Computed values

We ran HSE03 on a 2D sheet of GdTe3 (gadolinium tritelluride) [Cmcm, orthorhombic] (1-layer-thick film) and found that its computed band gap is 0.0 eV.
When Ta substituting for Ti in Ti2Rh5Si [Pbam] (25% Ta) is calculated with rev-vdW-DF2, the electronic density of states near the Fermi level (within about 0.4 eV) is 0.353 states/eV per atom.